r²SCAN+rVV10 gives a 3-atom W cluster on clean h-La2O3(0001) (lowest-energy flat-lying configuration) a shortest W-W bond length in the cluster of 2.33 Å, a d_min to surface O of 2.06 Å, a sum of the Bader charges of the cluster atoms of 0.33 e, a sum of the Hirshfeld spin moments of the cluster atoms of 1.5 μB and an adhesion energy of the cluster to the support, without cluster relaxation energy (positive = attractive) of 5.67 eV.